First-principles data

We ran HSE on an In dopant on a Pd site (InPd) in K$_{2}$PdF$_{3}$Cl (space group Amm2) (1-in-4 replacement) and found that its avg. dopant–NN distance (4 neighbors) is 2.169 Å and its volume change per atom is -0.300 %.
When an Al dopant on a B site (AlB) in β-CaB$_{2}$H$_{8}$ (space group P4$_{2}$/m) (1-in-8 replacement) is calculated with HSE, the avg. dopant–NN distance (4 neighbors) is 1.604 Å and the volume change per atom is 7.153 %.
We ran r²SCAN on Rh substituting for Ge in thortveitite-type In2Ge2O7 (space group C2/m) (1 in 8) (remark: doubtful: a label or description may not fit the structure that was computed) and found that its avg. dopant–NN distance (4 neighbors) is 1.901 Å.
We ran r²SCAN on S substituting for P (site 1 of 5) in Al3B5P5As3 (space group P3m1) (1 in 15) (remark: doubtful: the cells may differ in a second way, such as a distortion that only some of them made, so their differences needn't come from the stated change) and found that its avg. dopant–NN distance (4 neighbors) is 2.279 Å.